Calculated properties

formula  symmetry  method  remark  mixing energy relative to AuAg2In2 and AuAg2Sn2 in the I4mm structure [meV atom⁻¹]
Au2Ag4In3Sn  Amm2  LDA  doubtful: it includes the strain energy of another functional's geometry  10.10